Computed values

With LDA, we obtain for Si2Sn (Fm-3m) (remark: doubtful: it includes the strain energy of another functional's geometry) an energy relative to the Cm structure of 559.6 meV/atom.